Computed values

When a neutral vacancy on the Pt sublattice (V(Pt)) in tetragonal PtPd2 (I4/mmm) (periodic cell with 27 atoms) is calculated with DFT-PBE (remark: doubtful), the near-Fermi-level density of states (DOS, window half-width ≈ 0.4 eV) is 1.576 states/eV per atom.
We ran PET-OMat-S (machine-learned potential) on rhombohedral SnSi6C7 (R3m) and found that its isotropic shear modulus μ (Hill approximation) is 157.1 GPa, its Young's modulus (Voigt–Reuss–Hill average) is 367.9 GPa, its c11 is 406.8 GPa, its c12 is 87.42 GPa, its c13 is 52.08 GPa and its c33 is 481.3 GPa.
When the neutral O interstitial (O(i)) in monoclinic Ge3SSeTe (Cm) (24-atom host supercell, chemical potentials taken from the elemental phases) is calculated with DFT-PBEsol, the defect formation enthalpy ΔHf is -0.51 eV.
We ran PBE+D3(BJ) on an isolated sheet of hexagonal GaTe (P63/mmc) (1L) and found that its cleaving energy is 0.31 J/m^2.
When an isolated sheet of trigonal Mg4H2O5 (P-3m1) (layer count 2) is calculated with HSE06@PBE, the calculated Eg^dir is 4.169 eV.
We ran MACE-MPA-0 (machine-learned potential) on a neutral vacancy on the Ge sublattice (V(Ge)) in cubic PbGe (F-43m) (32-site supercell, μ_Pb at the Pb-rich limit) and found that its defect formation enthalpy ΔHf is 0.41 eV.
When a B20 RhGe(001) slab (P213) (4.8 Å thick film) is calculated with DFT-PBEsol, the work function Φ is 4.56 eV.
We ran DFT-PBE on a cubic S(001) slab (Pm-3m) (15.2 Å thick film) (remark: doubtful: the cells may differ in a second way, such as a distortion that only some of them made, so their differences needn't come from the stated change) and found that its work function Φ is 5.51 eV. Experiment gives S (Fddd) a work function of 5.4 eV.
We ran DFT-PBE on cubic ordered InAs0.75P0.25 (P-43m) and found that its ΔEf is -0.25 eV per atom.
We ran DFT-PBE on an orthorhombic W2MoSi6(001) slab (C222) (13.1 Å thick film) and found that its work function Φ is 4.38 eV.
When the neutral Li interstitial (Li(i)) in B3 BeSe (periodic cell with 32 atoms) is calculated with DFT-PBEsol, the calculated largest energy gap near the Fermi level is 2.399 eV and the calculated ε(lowest unoccupied) − ε(highest occupied) is 0.000 eV. Measurements on undoped BeSe (F-43m) find a band gap of 4.0 eV.
When a neutral La interstitial in LaScSi2O7 (C2) (33-atom cell, from the pure elements) is calculated with DFT-PBE, the defect formation enthalpy ΔHf is 3.63 eV.